Computed values

BaCu$_{2}$S$_{2}$ (space group I4$_{1}$/amd), anion: S; r2SCAN; hydrolysis reaction energy ΔE for H$_{2}$S generation: 0.24 eV per H₂O
LiRhS2 (space group P-3m1); r2SCANh; hydrolysis reaction energy ΔE for H$_{2}$S generation: 0.07 eV per H₂O
NaScGeS4 (space group Pnma), anion: S; r2SCAN+rVV10; hydrolysis reaction energy ΔE for H$_{2}$S generation: -0.57 eV per H₂O